Crystal; Space group; Case; Theory; Remark; Result; lab value
LiLuO2 (lithium lutetium oxide); Pnma; -; r2SCAN; -; volume 11.8 Å³/atom; -
Hf3TaSb4; R3; (01-12) surface; r2SCAN; -; surface energy 1.16 J/m2; -
Tb3SnB (terbium tin boride); Pm-3m; -; r2SCAN; 4f moments left out; net moment 0.00 μB/atom; -
LiMg2AlTe4 (lithium magnesium aluminum telluride); I-42m; -; HSE06; -; theoretical least direct gap 3.32 eV; -
intermetallic TaNbIr6; P4/mmm; -; r2SCAN; -; energy of formation -0.72 eV/atom; -
Au2IrO3 (gold iridium oxide); C2/m; -; r2SCAN; -; "largest atomic moment 0.44 μB; magnetisation 0.00 T; size of the spin polarisation at Fermi level 0.00 %; lead of parallel spins over the best other order -42 meV per magnetic atom"; -
Sr2NbMoO6 (strontium niobium molybdenum oxide); P21/c; -; r2SCAN; -; "density 5.89 g/cm³; energy above competing phases 1 meV/atom; cohesive energy 6.19 eV/atom"; -
intermetallic Mn3Al10; P63/mmc; -; r2SCAN; -; "density 3.76 g/cm³; energy above competing phases -10 meV/atom; cohesive energy 3.73 eV/atom; states at Fermi level 0.33 per eV per atom"; density 3.708 g/cm³ (X-ray)
CoFe3N4 (cobalt iron nitride); P-43m; -; r2SCAN; -; "density 5.52 g/cm³; energy above competing phases 80 meV/atom; cohesive energy 4.79 eV/atom; states at Fermi level 0.23 per eV per atom"; -
intermetallic SrW3; P-3m1; -; r2SCAN; the magnetic order is undecided; "largest atomic moment 0.07 μB; size of the spin polarisation at Fermi level 18 %"; -
ScInHfS5 (scandium indium hafnium sulfide); I41/amd; -; r2SCAN+rVV10; -; "density 4.49 g/cm³; energy above competing phases 35 meV/atom; cohesive energy 5.19 eV/atom"; -
NbOF; P-1; -; r2SCAN; -; volume 13.3 Å³/atom; -
Sc7Zr3S12 (scandium zirconium sulfide); P-3; -; r2SCAN+rVV10; -; volume 19.3 Å³/atom; -
K2NiP (potassium nickel phosphide); P-6m2; -; r2SCAN; -; net moment 0.00 μB/atom; -
CuZr2MoN4; P-6m2; -; r2SCAN; the magnetic order is undecided; "largest atomic moment 0.52 μB; magnetisation 0.10 T; size of the spin polarisation at Fermi level 56 %; lead of parallel spins over the best other order 0.0 meV per magnetic atom"; -
Pb3Yb2SnTe6 (lead ytterbium tin telluride); P3m1; -; r2SCAN+rVV10; -; bulk modulus 45 GPa; -
Ca2MgCdAs2I2; P3m1; -; HSE06; -; "theoretical least direct gap 2.02 eV; density 4.07 g/cm³; energy above competing phases 2 meV/atom"; -
CuMoO4 (copper molybdate); I41md; -; r2SCAN+U; -; "largest atomic moment 0.74 μB; magnetisation 0.00 T; lead of parallel spins over the best other order -2.7 meV per magnetic atom"; -
RbTiTe2 (rubidium titanium telluride); R-3m; (11-23) face; r2SCAN+rVV10; perhaps lowered by a distortion; surface energy 0.31 J/m2; -
CuMg3SbF5; P21; -; r2SCAN+rVV10; -; energy of formation -2.88 eV/atom; -
La2WO5 (lanthanum tungsten oxide); Pmmm; -; r2SCAN; -; net moment 0.00 μB/atom; -
W2MoN6 (tungsten molybdenum nitride); Cmcm; -; HSE06; -; theoretical least direct gap 1.72 eV; -
CuNiF8 (copper nickel fluoride); Imm2; -; r2SCAN; -; bulk modulus 55 GPa; -
Ge2RuO6; P-31m; -; HSE06; -; theoretical band gap 1.49 eV; -
Co3C2 (cobalt carbide); P-3m1; -; r2SCAN; -; net moment 1.07 μB/atom; -
CoRhZrTe6; P3m1; -; r2SCAN+rVV10; -; net moment 0.00 μB/atom; -
Cd3Fe5Ga4S16 (cadmium iron gallium sulfide); P1; -; r2SCAN; the magnetic order is undecided; "largest atomic moment 3.47 μB; magnetisation 0.07 T; lead of parallel spins over the best other order -422 meV per magnetic atom"; -
Lu2NiCrO6; P21/c; -; r2SCAN+U; -; net moment 0.00 μB/atom; -
ZnRu2O5 (zinc ruthenium oxide); C2/c; -; r2SCAN; -; "density 6.68 g/cm³; energy above competing phases 152 meV/atom; cohesive energy 4.69 eV/atom; states at Fermi level 0.27 per eV per atom"; -
La2FeVO6; C2/m; -; r2SCAN+U; -; "density 6.53 g/cm³; energy above competing phases 26 meV/atom"; -
Mn2HSBr; I4mm; -; r2SCAN+rVV10; -; net moment 0.00 μB/atom; -
intermetallic MnFe2; Fd-3m; -; r2SCAN; -; net moment 1.59 μB/atom; -